Calculated properties

Sr<sub>3</sub>In<sub>2</sub>As<sub>4</sub> (C2/c, no. 15)
functional: r²SCAN+rVV10
one-dimensional r.m.s. amplitude of vibration of strontium atoms at 0 K: 0.048 Å
one-dimensional r.m.s. amplitude of vibration of indium atoms at 0 K: 0.040 Å
one-dimensional r.m.s. amplitude of vibration of arsenic atoms at 0 K: 0.045 Å

La<sub>2</sub>WO<sub>6</sub> (P2<sub>1</sub>2<sub>1</sub>2<sub>1</sub>, no. 19)
functional: DFT-r2SCAN
one-dimensional r.m.s. amplitude of vibration of lanthanum atoms at 0 K: 0.034 Å
one-dimensional r.m.s. amplitude of vibration of tungsten atoms at 0 K: 0.028 Å
one-dimensional r.m.s. amplitude of vibration of oxygen atoms at 0 K: 0.059 Å